When the V_O–C_O center in β-gallium oxide (charge 0, on the Ga site with 4 O at 1.84 to 1.87 Å, the O site with 3 Ga at 1.84 to 1.94 Å and the O site with 4 Ga at 1.87 to 2.07 Å, atom: Ga with 1 C at 1.92 Å and 4 O at 1.93 to 2.15 Å, 1.9 Å from the defect) is calculated with r²SCAN, the Ga Bader charge q (ground state) is 1.71 e and the Ga Bader charge variation ΔQ with respect to the perfect lattice is -0.29 e.